Simulation summary

With r2SCAN, we obtain for Sm3DyN4 in Pm-3m a distance to the next valence band of 0.00 eV.

Calculations on C4H8Br2CdO4Pb2 in P-1 with r2SCAN+rVV10 yield a distance to the next valence band of 0.01 eV.

Calculations on Ag3Mg2F7 in I4/mmm with r2SCAN yield a distance to the next valence band of 0.00 eV.

With r2SCAN+rVV10, we obtain for MgZn2Br6 in C2/c a distance to the next valence band of 0.00 eV.